Computed values

HSE06 on r2SCAN geometries gives a Zn atom (bonded to 4 O; to 5 O without the defect; 2.64 Å from the defect) at an O vacancy (charge +2; the missing O was bonded to 2 In and 1 Ga; nearest metals Ga at 2.3 Å, In at 2.5 Å, Zn at 2.6 Å, In at 2.9 Å and Zn at 3.2 Å) in amorphous InGaZnO4 cooled from the melt at 3 K/ps (remark: such values missed their lab check; a learned potential made the glass; includes a lasting rearrangement of the glass) a ⁶⁷Zn quadrupole coupling C_Q (eQV_zz/h) of 36.4 MHz. HSE06 gives V_O near an interface of ZrO2/SiO2/Si(001) (2.8 Å into amorphous ZrO2 from interface 3 (the second SiO2/ZrO2 interface), site bonded to 4 Zr) (remark: one site in one model; one charge is only metastable; the glass itself may hold the carrier; the defect moves or rebonds away from this site; a lower structure may be missing; this method missed its lab check) a thermodynamic charge-state transition energy (+2/+1) from the top of the silicon valence band of 1.16 eV, an EC − Et (+2/+1, Si) of -0.04 eV, a defect level (+2/+1) above EV of a-ZrO2 of 4.41 eV, a conduction band minimum of amorphous ZrO2 minus the (+2/+1) charge transition level of 0.65 eV, a defect level (+2/+1) above EV of a-SiO2 of 5.01 eV and a conduction band minimum of amorphous SiO2 minus the (+2/+1) charge transition level of 2.46 eV. r2SCAN predicts that oxygen-site nitrogen (NO) in argutite (germania) (total magnetic moment 1 μB for q = +4 and 0 μB for q = +3, metastable configuration at q = +3) (remark: it has rearranged away from the named sites; the same atoms are lower as another defect; one charge is never the lowest (negative U); one charge would lose its carrier to a band; from an extrapolated curve; such barriers missed their lab check, and real ones can be far lower) has a classical e⁻ capture barrier (CCD curve crossing, q_initial = +4) of 0.18 eV, a ΔEb for e⁻ capture (Marcus), initial charge state +4 of 0.26 eV and a hole capture barrier from Marcus theory (initial charge state +3) of 0.57 eV. HSE06 gives a Si atom (bonded to 1 P at 2.29 Å and 3 Si at 2.35 to 2.40 Å; bonded to the added P; 1.8 Å into the Si0.5Ge0.5 from the Si0.5Ge0.5/SiO2 interface at the channel's upper face) at a Si dangling bond (backed by one Ge, one O and one Si) with P in place of the Si (charge 0; 0.5 Å into the Si0.5Ge0.5 from the Si0.5Ge0.5/SiO2 interface at the channel's upper face) in a stack of HfO2/SiO2 on Si0.5Ge0.5(001) strained to Si (remark: one small model of the interface; the alloy is an ordered stand-in) an IAO partial charge on Si in the ground state of -0.04 e. rev-vdW-DF2//r2SCAN+rVV10 predicts that the etch step (*NH)2(*O)SiF + HF(g) + NH3(g) → (*NH)2SiF2 + *OH + NH3(g) (HF breaking the Si-O back bond, with NH3 as the proton's relay) on a-Si2N2O with coverages of 1.7 nm⁻² for NH2, 3.4 nm⁻² for OH and 3.4 nm⁻² for NH (at the Si initially coordinated to one F (1.59 Å), one O (1.64 Å) and two N (1.69, 1.71 Å), cleavage of its 1.64 Å bond, 1.18 nm² surface cell) (remark: not checked against measurements; a proton is already shared or passed in the adsorbed state; one patch of a glass that a learned potential made; one site of one small amorphous model; the surface is metastable, as it has a lower form) has a ΔE_ads of the co-adsorbed reactant pair (negative if favorable) of -1.57 eV. r2SCAN+rVV10 + harmonic transition-state theory on rescaled rev-vdW-DF2 geometries and vibrations predicts that outward diffusion of F at the Rh(100) surface (1.7 F atoms/nm², from its most stable site 2.15 to 4.3 Å deep to that on the surface) (remark: not checked against measurements; the saddle leads to a state with a displaced host atom) has a log₁₀[k(200 °C)/s⁻¹] of 12.9, a log₁₀[k(300 °C)/s⁻¹] of 12.9 and a log₁₀[k(400 °C)/s⁻¹] of 13.0. r2SCAN+rVV10 gives a free-standing (011) film of 8 cation layers cut from polar orthorhombic (Pca21) Hf0.5Zr0.5O2 (polar axis c, Hf and Zr in alternate planes, at -3% biaxial strain, bare) (remark: not checked against measurements; it may have no barrier to the lower form; only metastable) an effective coordination number (ECoN) of cation layer 7 from the positive polar face of 6.4 and an effective coordination number (ECoN) of cation layer 8 from the positive polar face of 5.2. DD-PBE0 gives H interstitial in amorphous In-Si-O (In:Si = 5:1) (N = 155 atoms, sample 2, EF − E_CBM = 0, with respect to ½H2) (remark: a learned potential made the glass; not checked against measurements) a formation energy E^f[X^q] of the lowest-energy site, q = +1 of -1.13 eV and an energy of formation at the most favourable site (charge -1, only the hydride included at -1) of 0.08 eV. r2SCAN gives vacancy-trapped nitrogen in Ta (tantalum) (Im-3m) (nitrogen with 6 Ta in its first coordination shell) a shortest N-Ta interatomic distance of 2.06 Å, a N distance to the closest unrelaxed Ta site (occupied sites only) of 1.58 Å and a distance from N to the nearest Ta vacancy of 4.0 Å. ωB97X-D3(BJ) gives the reactant complex of the gas-phase protolysis Ta(N(CH3)2)5 + HCOOH → Ta(N(CH3)2)4(HCOO) + HN(CH3)2 (singlet state) a scissile Ta–N bond distance of 2.16 Å, a MBO of the Ta–N bond that breaks in the reaction of 0.69, a scissile H–O bond distance of 1.04 Å, a MBO of the H–O bond that breaks in the reaction of 0.77, a tantalum–oxygen distance for the bond that the reaction forms of 3.56 Å and a tantalum-oxygen bond order from Mayer analysis for the bond that the reaction forms of 0.09. HSE06 predicts that silicon-site cadmium (CdSi) in 4H-silicon carbide (P6_3mc) (4H polytype, charge 0, spin 1, on the hexagonal site of Si, about Cs symmetry, nucleus: Si with 4 C at 1.86 to 1.89 Å, 1.86 Å from the atom with the most spin) (remark: the isotropic part lacks core polarization) has a weakest principal silicon-29 hyperfine coupling of 9.71 MHz, a median-magnitude eigenvalue of A(²⁹Si) of 11.1 MHz and a largest-magnitude principal value of the ²⁹Si hyperfine tensor of 11.7 MHz. rev-vdW-DF2 predicts that Ru(CO)5* → Ru(CO)4* + CO* on Ru-precovered, Al-terminated RuAl(100) (22.3 Ru/nm²) (slab cell with a surface area of 1.61 nm²) (remark: this method missed its lab check on clean surfaces' barriers; the program warned about an electronic state; the search may have missed a lower arrangement of the layer; no saddle was found on the path) has an apparent barrier along the proposed path, referenced to the gas-phase reactant of -5.75 eV and an E_max(covered) − E_max(clean) along the proposed path, each referenced to the gas of -3.85 eV. rev-vdW-DF2//r2SCAN+rVV10 gives the reaction H* + H* → H2(g) (recombinative desorption) at two top atoms that face each other across a trough (In-H and P-H) on InP (110) surface, otherwise clean (in-plane supercell area 1.47 nm²) (remark: r2SCAN+rVV10 missed its lab check on barriers) an activation energy of 0.63 eV and a reverse barrier height with respect to the products in their adsorbed state of 0.84 eV. r2SCAN ΔSCF on r2SCAN+rVV10 geometries predicts that an F atom (bonded to N; one of 3 alike) of intact adsorbed NF3 on clean m-HfO2(-111) (coverage 0.76 × 10¹⁴ cm⁻²) (remark: not checked against measurements; at best metastable, as a reacted form is lower) has a F 1s CLS in the initial-state approximation, relative to F bonded to N in isolated NF3 molecules of 0.76 eV. PBE0-D3(BJ)//ωB97X-D3(BJ) gives the gas-phase dissociative ionization e⁻ + Cr(CO)5(PH3) → Cr(CO)4(PH3) + CO⁺ + 2 e⁻ (remark: not checked against measurements) a 0 K thermochemical limit for the reaction of 15.89 eV. r2SCAN ΔSCF on r2SCAN+rVV10 geometries predicts that an I atom (in a molecule with no bond to the surface; bonded to Hf; one of 4 alike) of intact adsorbed HfI4 on Ru(0001), with a full layer of H in fcc hollows (coverage 0.99 per nm²) (remark: not checked against measurements; a charge-transfer final state, so the main line may lie higher) has an I 3d5/2 BE shift (after adding the work function of the surface without adsorbates, reference: I attached to Hf in HfI4 vapor) of -1.19 eV and an I 3d5/2 BE shift due to final-state effects, referenced to I bound to Hf in HfI4 vapor (WF of the adsorbate-free surface added to the BE) of -1.30 eV. HSE06 predicts that a Si atom (bonded to 2 O at 1.68 to 1.86 Å and 2 Si at 2.38 Å; 4.7 Å from the defect's centre; 2.2 Å into the Si from the interface) at a Si vacancy (charge +2; 2.1 Å into the Si from the interface) in a stack of SiO2/Si(001) stack stretched biaxially by 1.5% (remark: one small model of the interface; atoms move off their sites) has an IAO partial charge on Si in the ground state of 0.92 e. optB88-vdW on rev-vdW-DF2 geometries predicts that an ordered monolayer of the phosphonic acid C4H11O3P (R-PO(OH)2 → RPO3H* + ½ H2, R = butyl) on bare Ti(0001) substrate (3.85 molecules/nm², 2 per cell) (remark: this kind of calculation missed its lab check; r2SCAN+rVV10's magnetism here may be an artefact; such changes were mostly too negative; noisy by about 0.05 eV; without spin, though the layer may be magnetic) has a work function change upon coating of -1.99 eV. r2SCAN+rVV10 predicts that the reaction Ge2H6(g) → GeH3* + GeH3* (dissociative adsorption) at the two atoms of one dimer (bare Si and bare Si) on H-precovered Si0.25Ge0.75(001)-(2×1), reaction site excepted, under −3.0% epitaxial strain to match Si (in-plane supercell area 2.36 nm²) (remark: not checked against measurements; one random arrangement of the alloy) has an adsorption energy prior to reaction, negative for binding of -0.55 eV and a reaction energy from separated reactants to product of -2.64 eV. r2SCAN gives an H atom (of a hydroxyl; nearest O at 0.994 and 1.71 Å; its O has Ga at 2.02 Å (which has 6 O), In at 2.26 Å (5 O), In at 2.35 Å (7 O)) at interstitial H (charge -1; as a hydroxyl; nearest metals Ga at 2.3 Å, Ga at 2.5 Å, In at 2.5 Å, Ga at 2.9 Å and In at 3.0 Å) in In-Ga-O in the amorphous phase (In:Ga at. ratio 1:2) (remark: such values missed their lab check, which had only other elements; a learned potential made the glass; metals trap two of the electrons, and in HSE06 such forms are almost never as stable as charge +1; includes a lasting rearrangement of the glass) a ²H quadrupole coupling C_Q (eQV_zz/h) of 0.206 MHz and a quadrupole asymmetry parameter η of 0.08. r2SCAN gives Fe on Ga's site next to S on N's site in wurtzite GaN (P63mc) (in its lowest form at each charge) (remark: not checked against measurements) a (0/+) defect level above the top of the valence band of 1.59 eV, a pressure coefficient of the (+1/0) transition level relative to the valence band maximum of 0 meV/GPa and a pressure coefficient of the depth of the (+1/0) charge transition level below the conduction band edge of 35 meV/GPa. ωB97M-V/C-PCM//B3LYP-D4 gives H2O2/HCl oxidation of the Ge-H bond in the germanium cluster model Ge(GeH3)3-H, in water (3 extra waters included explicitly, relative to the preassociated etchant at 1 M, single-step oxidation path) (remark: this method missed its lab check; the change with temperature is unreliable; ωB97M-V's barriers for Ge and SiGe are far above those from measured etch rates) a common logarithm of the transition-state theory (TST) rate per bond per second with 1 molar pre-associated etchant at 80 °C of -8.8. RPBE//rev-vdW-DF2 gives Hf(cyclo[C(CH2)CHCHCHCH])(CH3O)(MeCp)(CH3) adsorbed on Si-terminated HfSi(210) (axes b < c < a) (remark: the same calculation in rev-vdW-DF2 missed its lab check; an adsorbate's ring lies on the surface, and has nearly left its metal) an energy of formation from Hf(s), CH4(g), H2O(g) and H2(g) of 14.52 eV. B2GP-PLYP-D3(BJ)//ωB97X-D3(BJ) gives the gas-phase dissociative ionization e⁻ + Cr(CO)5(NCMe) → Cr(CO)5⁺ + MeCN + 2 e⁻ (NCMe: acetonitrile) (remark: not checked against measurements; the double hybrid and the other functionals disagree; a ground state's spin is unsure) a 0 K thermochemical limit for the reaction of 10.42 eV. PBEsol predicts that an adsorbed iron cluster of 4 atoms on single-layer MoTe2 (lowest total energy among the structures sampled, no cluster-surface reaction) (remark: the same calculation in r2SCAN+rVV10 missed its lab check; an atom lies within the surface; includes the cost of raising sunken adatoms to the surface; rests on an intact structure that is metastable against reacting with the surface; a cluster changed between flat and heaped in this method; the flat form isn't level) has an energy per atom to break the cluster up completely into isolated adatoms on the surface of -0.99 eV and a dissociation energy for loss of one atom as an isolated adatom of -1.58 eV. HSE06 gives titanium-site ruthenium (RuTi) in tetragonal STO (I4/mcm) (charge +2, spin 1, about C1 symmetry, nucleus: O with 1 Ru at 1.88 Å, 1 Ti at 2.12 Å and 2 Sr at 2.70 to 2.73 Å, 1.88 Å from the atom with the most spin) (remark: some of the distortion may be the host's own) an atomic p spin population ρp (PAW sphere) of 0.068 electrons. rev-vdW-DF2//r2SCAN+rVV10 predicts that atomic N adsorbed on AlN(10-10), with one OH on each top Al and one H on each top N (coverage of 1.08 × 10¹⁴ cm⁻²) (remark: not checked against measurements; the surface is metastable, as it has a lower form; a bond of the surface opens) has a binding energy to the surface (negative if bound) of -2.10 eV and an E_ads (vs. ½ N2) of 3.05 eV. r2SCAN predicts that an O atom (bonded to 3 In and 1 Ga at 1.96 to 2.19 Å) in In-Ga-O in the amorphous phase (In:Ga at. ratio 2:1) (no defects, quench #4) (remark: such values missed their lab check; a learned potential made the glass) has a nuclear quadrupole coupling constant C_Q of ¹⁷O of 1.82 MHz and a quadrupole asymmetry parameter η of 0.37. r2SCAN gives cleavage on the (10-10) plane of MoP (P-6m2) (WC-type structure, cut between atomic planes 1.87 Å apart, with P outermost on one side and Mo on the other) (remark: not checked against measurements; r2SCAN probably overstates the clean faces' magnetism) a relaxed W_sep (1×1 cell, total for the two surfaces) of 4.20 J/m^2, an ideal work of separation W_sep to create two unrelaxed surfaces of 5.15 J/m^2, a σ_max of the rigid traction–separation curve of 39.2 GPa, a displacement jump at peak traction of 0.54 Å and an ideal work of separation per severed bond (no relaxation) of 1.65 eV. LDA gives P42/nmc tetragonal Hf0.5Zr0.5O2:N (3.12% of anion sites) with charge-compensating V_O (1.56% of O sites) (Hf16Zr16O61N2 SQS supercell, one configuration, matched to the polar phase's (111) plane at +2% biaxial strain, own lowest-energy orientation) (remark: the same calculation in r2SCAN+rVV10 missed its lab check; the tetragonal cell is distorted, and is tetragonal only on average; linear only in small fields) a mean static k value at fixed strain of 37.4, a static ε^S33 in the film frame, fourfold axis at ~55° to the film normal of 35.9, a smallest principal component of the clamped static dielectric tensor of 21.4, an intermediate principal value of the clamped static dielectric tensor of 39.4 and a highest principal component of the static clamped-strain permittivity of 51.5. HSE06 on r2SCAN geometries gives an O atom (bonded to 2 Ga and 1 Zn; 3.51 Å from the defect) at interstitial H (charge -1; as H on metal; nearest metals Ga at 1.5 Å, Zn at 2.1 Å, Ga at 2.7 Å, Zn at 2.9 Å and Ga at 3.1 Å) in Ga-Zn-O in the amorphous phase (Ga:Zn at. ratio 1:1) (remark: such values missed their lab check; a learned potential made the glass; usually not the lowest form at this charge; includes a lasting rearrangement of the glass) a nuclear quadrupole coupling constant C_Q of ¹⁷O of -3.59 MHz. r2SCAN+rVV10 with HSE06 band edges gives arsenic-site tin (SnAs) in Al2SbAs (P-4m2) (alloy with an ordered atomic arrangement) (remark: not converged with the cell's size; spin-orbit coupling matters here, and is left out; a charge may not be stable; this method missed its lab check) a (0/+) defect level above the top of the valence band of 0.07 eV and a (0/+) defect level below the bottom of the conduction band of 1.26 eV.